First-principles data

HSE06 (partly with r2SCAN force constants) + T-matrix and Boltzmann transport gives substitutional tellurium in cubic C [Fd-3m] (net charge +1, 1 unpaired e⁻, 1E20 defects/cc, free-carrier scattering omitted) (remark: the same calculation in r2SCAN missed its lab check on dopants that give free carriers; leaves out scattering by the defect's spin or reorientation; from a small supercell, whose images affect the defect strongly) a κ_lat at room temperature with boundary scattering (L = 20 nm) of 59.3 W m-1 K-1, a κ_lat at room temperature with boundary scattering (L = 100 nm) of 143 W m-1 K-1 and a κ_lat at room temperature with boundary scattering (L = 1000 nm) of 225 W m-1 K-1.